r2SCAN + Kubo-Greenwood on PBEsol geometries predicts that randomly placed H atoms on N sites in W2N in I41/amd (3.1 per 100 lattice sites, or 9% of the N sites, atoms at rest, averaged over directions) (remark: not checked against measurements) has a residual electrical resistivity of 35.8 μΩ-cm and a residual electrical resistivity normalized by defect concentration of 11 μΩ cm per % of sites. r2SCAN + Kubo-Greenwood on PBEsol geometries gives random vacancies on the Ti sublattice of TiSi₂ in #63 (concentration 9% on the titanium sublattice, 3.0 per 100 sites overall, frozen ions, orientationally averaged) (remark: not checked against measurements) a residual electrical resistivity of 147 μΩ-cm and a residual electrical resistivity normalized by defect concentration of 49 μΩ cm per % of sites. PBEsol + Kubo-Greenwood gives Nb randomly substituted for Si in NbSi₂ in #180 (concentration 18% on the silicon sublattice, 12.2 per 100 sites overall, frozen ions, orientationally averaged) (remark: not checked against measurements) a residual electrical resistivity of 193 μΩ-cm and a residual electrical resistivity normalized by defect concentration of 16 μΩ cm per % of sites. r2SCAN + Kubo-Greenwood on PBEsol geometries predicts that randomly distributed O interstitials in WSi₂ in #139 (N_defects/N_sites = 12.2/100, static ions, directional average) (remark: not checked against measurements; the true value may be far higher, owing to localization; the host has few or slow carriers, so it may be off severalfold) has a residual electrical resistivity of 797 μΩ-cm and a residual electrical resistivity normalized by defect concentration of 65 μΩ cm per % of sites.